| Crystal | Space group | System | Functional | Result |
|---|---|---|---|---|
| tetragonal Pd₅InP | P4/mmm, no. 123 | - | PET-OMat-S (machine-learned potential) | volume 15.9 Å³/atom |
| NbAg2 | I4/mmm | at 9 GPa | PBE | density of states within about 0.2 eV of the Fermi level 0.642 states/eV per atom; mean Fermi velocity 5.933 10⁵ m/s |